{"formula": "indium substituting for hafnium near the interface of amorphous HfO2 on amorphous InGa3Zn2O8", "case": "7-coordinated site (all O) in amorphous HfO2, 5.7 Å away from interface 2", "xc": "HSE06 hybrid DFT", "remark": "one site in one model; a metastable level; the glass itself may hold the carrier; includes a wider rearrangement of the stack; this method missed its lab check", "0/-1 CTL referenced to the VBM of amorphous InGa3Zn2O8 [eV]": 0.40, "thermodynamic transition level (0/-1), energy below the conduction band minimum of amorphous InGa3Zn2O8 [eV]": 2.46, "0/-1 CTL referenced to the VBM of amorphous HfO2 [eV]": 0.30, "thermodynamic transition level (0/-1), energy below the conduction band minimum of amorphous HfO2 [eV]": 5.26}